Simulation summary

When the point defect H_i in alpha-beryllium monoxide (q = -1) is calculated with DFT-PBEsol, the hydrogen–beryllium distance for the 3 closest beryllium neighbors is 1.45 Å, the stretching force constant between hydrogen and each of its 3 nearest beryllium atoms is 3.7 eV/Å², the hydrogen–oxygen distance for the 3 closest oxygen neighbors is 2.00 Å, the stretching force constant between hydrogen and each of its 3 nearest oxygen atoms is 4.6 eV/Å², the hydrogen–oxygen separation for the 4th to 6th closest neighbouring oxygen atoms is 2.04 Å and the k_stretch(H–O) for the 4th–6th nearest O is 5.0 eV/Å².